Simulation summary

Compound, Space group, System, Functional, Remark, Result
Li-Mg-Pd-Sn compound LiMgPdSn, "F-43m, No. 216", -, r2SCAN + Boltzmann transport with electron-phonon scattering, this method missed its lab check on Hall coefficients for a constant mean free path, ordinary low-field Hall coefficient RH at 295 K (negative for electrons) 2.10 ×10⁻¹⁰ m³/C; lattice-scattering-limited Hall mobility at 295 K 26 cm²/(V s)
Pd3Te2, Cmcm, "r2SCAN structure, axes a < c < b", r2SCAN + Boltzmann transport with a constant mean free path, this method missed its lab check; a component's sign depends on the scattering that is assumed; so anisotropic that a polycrystal's value can lie far from the mean, "ordinary Hall coefficient R0 at 295 K in a weak field parallel to a (negative for electron-like carriers) 2.67 ×10⁻¹⁰ m³/C; ordinary RH (B ∥ b, B → 0, 295 K) 0.779 ×10⁻¹⁰ m³/C; low-field ordinary Hall coefficient RH at 295 K for B ∥ c 1.64 ×10⁻¹⁰ m³/C; orientationally averaged weak-field ordinary Hall coefficient at 295 K 1.70 ×10⁻¹⁰ m³/C"
Ni2SbTe2, "P6_3/mmc, No. 194", geometry optimized at the r²SCAN level, r2SCAN + SOC + Boltzmann transport with a constant mean free path, "the same calculation in r2SCAN missed its lab check; without dispersion, so weakly bound layers or chains may lie too far apart; a component's sign depends on the scattering that is assumed; so anisotropic that a polycrystal's value can lie far from the mean", ordinary Hall coefficient R0 at 295 K in a weak field parallel to a (negative for electron-like carriers) 0.884 ×10⁻¹⁰ m³/C; low-field ordinary Hall coefficient RH at 295 K for B ∥ c 5.91 ×10⁻¹⁰ m³/C; orientationally averaged weak-field ordinary Hall coefficient at 295 K 2.56 ×10⁻¹⁰ m³/C
L12 NbIr3, -, -, r2SCAN + Boltzmann transport with electron-phonon scattering, this method missed its lab check on Hall coefficients for a constant mean free path, ordinary low-field Hall coefficient RH at 295 K (negative for electrons) 5.98 ×10⁻¹⁰ m³/C; lattice-scattering-limited Hall mobility at 295 K 78 cm²/(V s)